Calculated properties

## cubic ZnS, substitutional aluminum impurity at the zinc site next to a vacancy on the sulfur sublattice, q = -1
r²SCAN results
net Bader charge of one zinc atom located 1.8 Å from the centre of the defect: 0.29 e
average partial charge from Bader analysis of 2 zinc atoms 2.6 Å away from the defect center: 0.53 e
net Bader charge of one sulfur atom located 2.8 Å from the centre of the defect: -1.13 e
average partial charge from Bader analysis of 2 sulfur atoms 3.0 Å away from the defect center: -1.16 e
average partial charge from Bader analysis of 4 sulfur atoms 3.7 Å away from the defect center: -0.94 e
average partial charge from Bader analysis of 2 zinc atoms 3.9 Å away from the defect center: 0.93 e

## hydroxyl-covered wurtzite-type ZnO(0001) bearing 5.6 bridge-bonded OH groups per square nanometer, surface Zn atom (bonded to 3 O; 1.5 Å below the adsorbate-free surface's top heavy atom) beside intact adsorbed MoF6, surface coverage 0.92 nm⁻²
r2SCAN on r2SCAN+rVV10 geometries results
remark: the slab has an unscreened polarization field; partly dissociated, with a bond stretched by over 18%; a bond of the surface opens
Bader charge on Zn in the ground state: 1.26 e
QTAIM charge of Zn in the presence of the core hole, including the hole's charge: 1.81 e

## zinc-blende GaAs (F-43m), Si on As's site next to Zn on Ga's site, charge 0, atom: Zn with 3 As at 2.41 to 2.43 Å and 1 Si at 2.53 Å, part of the defect
r²SCAN results
ground-state Bader charge of Zn: 0.44 e

## Ti2AlC (P63/mmc), vacancy-mediated migration of zinc, substitutional on the Al site, paired with V_Al
r²SCAN results
Bader charge of Zn in the lowest-energy configuration: -1.07 e
m_Zn, lowest-energy state: 0 Bohr magnetons
ground-state relaxation volume: -0.4 Å³
nearest zinc-titanium separation in the lowest-energy state: 2.85 Å
nearest zinc-aluminum separation in the lowest-energy state: 2.97 Å

## zinc interstitial in amorphous Ta3N5, +2 charge state, average over supercells
r²SCAN results
remark: a learned potential made the glass
Bader charge of Zn at the transition state of migration: 1.09 e
total spin magnetic moment at the top of the migration barrier: 0.0 Bohr magnetons
closest-atom distance from Zn in the transition-state configuration for migration: 1.88 Å
host strain energy at the saddle point of the hop: 2.49 eV